First-principles data

[PBEsol on rescaled r2SCAN geometries] additional F atom in a-Ru₃₇Ta₃₇N₂₆, in one cell, at the highest saddle of the easiest endless path, with nearby atoms Ta 2.07, Ta 2.12, Ru 2.17 Å away, without zero-point energy (remark: not checked against measurements; a most stable site has a host atom moved to another place, and a lower one may have been missed; for H in metallic glasses such barriers are mostly above the measured ones; a learned potential made the glass): activation barrier for diffusion = 2.62 eV